Calculated properties

- α-quartz SiO2 [P3221], Zr on Si's site next to interstitial O, charge +2, spin 1, about C1 symmetry, nucleus: O with 2 Si at 1.57 to 1.65 Å, 3.31 Å from the atom with the most spin: r2SCAN on HSE06 geometries oxygen-17 quadrupole coupling constant (QCC) -4.92 MHz, atomic spin population (Voronoi partitioning) 0.016 electrons
- InGaZnO4 [P2/m], interstitial Ga, Ga and Zn ordered in rows, charge +2, spin 1/2, about Cs symmetry, nucleus: O with 1 Zn at 2.04 Å and 3 In at 2.10 to 2.16 Å, 2.1 Å from the atom with the most spin, mean of 2 alike: HSE06 (remark: this charge is never the stable one; the sign means little, as η is near 1) oxygen-17 quadrupole coupling constant (QCC) -1.81 MHz, quadrupole asymmetry parameter 0.98
- β-Ga2O3 [C2/m], Cu atom occupying a Ga lattice site (Cu_Ga), charge +1, spin 3/2, on the Ga site with 6 O at a mean 2.00 Å, about Cs symmetry, nucleus: O with 2 Ga at 1.84 to 1.94 Å and 1 Cu at 1.95 Å, 1.95 Å from the atom with the most spin, mean of 2 alike: r2SCAN on HSE06 geometries oxygen-17 quadrupole coupling constant (QCC) 6.02 MHz, atomic spin population (Voronoi partitioning) 0.183 electrons
- monoclinic HfO2, B interstitial (B_i), charge +2, spin 1/2, about C1 symmetry, nucleus: O with 1 B at 1.44 Å and 3 Hf at 2.20 to 2.31 Å, 1.44 Å from the atom with the most spin: r2SCAN on HSE06 geometries (remark: this charge is never the stable one; the sign means little, as η is near 1) oxygen-17 quadrupole coupling constant (QCC) -3.57 MHz
- α-Al2O3 [R-3c], N interstitial (N_i), charge +1, spin 1, about C1 symmetry, nucleus: O with 4 Al at 1.89 to 1.99 Å, 2.47 Å from the atom with the most spin: r2SCAN on HSE06 geometries (remark: a lower, rearranged state exists; the ground state is unsure) oxygen-17 quadrupole coupling constant (QCC) 2.46 MHz, atomic spin population (Voronoi partitioning) 0.040 electrons
- ZrSiO4 [I41/amd], N atom occupying an O lattice site (N_O), charge 0, spin 1/2, about Cs symmetry, nucleus: O with 1 Si at 1.63 Å and 2 Zr at 2.13 to 2.29 Å, 2.83 Å from the atom with the most spin, mean of 2 alike: HSE06 (remark: the sign means little, as η is near 1) oxygen-17 quadrupole coupling constant (QCC) -2.67 MHz, quadrupole asymmetry parameter 0.98
- monoclinic ZrO2 [P21/c], Al atom occupying a Zr lattice site (Al_Zr), charge +1, spin 1, about C1 symmetry, nucleus: O with 1 Al at 2.10 Å and 2 Zr at 2.28 to 2.41 Å, with the most spin: r2SCAN on HSE06 geometries (remark: a lower, rearranged state exists) oxygen-17 quadrupole coupling constant (QCC) -12.6 MHz, atomic spin population (Voronoi partitioning) 0.850 electrons
- rutile TiO2, O-site vacancy (V_O), charge 0, spin 1, about C1 symmetry, nucleus: O with 3 Ti at 1.87 to 2.03 Å, 2.03 Å from the atom with the most spin, the lower in isotropic coupling's size of 2 such: PBEsol on HSE06 geometries (remark: the sign means little, as η is near 1) oxygen-17 quadrupole coupling constant (QCC) -1.15 MHz
- MgO [Fm-3m], O interstitial (O_i), charge +1, spin 1/2, about C2h symmetry, nucleus: O with 1 O at 1.32 Å and 3 Mg at 1.95 to 2.12 Å, part of the defect and with the most spin, mean of 2 alike: PBEsol on HSE06 geometries (remark: the sign means little, as η is near 1) oxygen-17 quadrupole coupling constant (QCC) 12.8 MHz
- HfZrO4 [Pc], Al atom occupying a Hf lattice site (Al_Hf), polar orthorhombic phase, Hf and Zr in alternate (001) planes, charge +1, spin 1, about C1 symmetry, nucleus: O with 2 Zr at 2.04 to 2.16 Å and 1 Hf at 2.05 Å, 2.72 Å from the atom with the most spin: r2SCAN on HSE06 geometries (remark: a lower, rearranged state exists) oxygen-17 quadrupole coupling constant (QCC) -1.71 MHz, atomic spin population (Voronoi partitioning) 0.053 electrons
- A-La2O3, Al atom occupying a La lattice site (Al_La), charge -1, spin 1/2, about Cs symmetry, nucleus: O with 4 La at 2.32 to 2.43 Å, 2.43 Å from the atom with the most spin, mean of 2 alike: r2SCAN on HSE06 geometries (remark: the cell is far too small for this state) oxygen-17 quadrupole coupling constant (QCC) 0.88 MHz, atomic spin population (Voronoi partitioning) 0.070 electrons
- zircon-type HfSiO4, hafnium–oxygen divacancy (V_Hf–V_O), charge -3, spin 1/2, about Cs symmetry, nucleus: O with 1 Si at 1.63 Å and 2 Hf at 2.12 to 2.29 Å, 3.31 Å from the atom with the most spin, mean of 2 alike: r2SCAN on HSE06 geometries (remark: the sign means little, as η is near 1) oxygen-17 quadrupole coupling constant (QCC) 2.80 MHz
- cubic Y2O3, Y-site vacancy (V_Y), charge +1, spin 1, on the Y site with 6 O at a mean 2.28 Å, about C1 symmetry, nucleus: O with 3 Y at 2.15 to 2.26 Å, 3.29 Å from the atom with the most spin: r2SCAN on HSE06 geometries (remark: the state is in doubt) oxygen-17 quadrupole coupling constant (QCC) -0.97 MHz, atomic spin population (Voronoi partitioning) 0.047 electrons
- bixbyite In2O3 [Ia-3], In-site vacancy (V_In), charge +2, spin 3/2, on the In site with 6 O at a mean 2.19 Å, about C2 symmetry, nucleus: O with 1 O at 1.31 Å and 1 In at 2.47 Å, 3.51 Å from the atom with the most spin, mean of 2 alike: HSE06 (remark: a lower, rearranged state exists; the state is in doubt; the ground state is unsure; the sign means little, as η is near 1) oxygen-17 quadrupole coupling constant (QCC) -14.0 MHz, quadrupole asymmetry parameter 0.98
- wurtzite ZnO, Zn-site vacancy (V_Zn), charge 0, spin 1, about Cs symmetry, nucleus: O with 3 Zn at 2.00 to 2.01 Å, with the most spin, mean of 2 alike: r2SCAN on HSE06 geometries oxygen-17 quadrupole coupling constant (QCC) -6.22 MHz, atomic spin population (Voronoi partitioning) 0.544 electrons
- Si2N2O [Cmc21], Fe atom occupying a Si lattice site (Fe_Si), charge -1, spin 5/2, about C1 symmetry, nucleus: O with 1 Si at 1.58 Å and 1 Fe at 1.82 Å, 1.82 Å from the atom with the most spin: r2SCAN on HSE06 geometries oxygen-17 quadrupole coupling constant (QCC) -2.67 MHz, atomic spin population (Voronoi partitioning) 0.192 electrons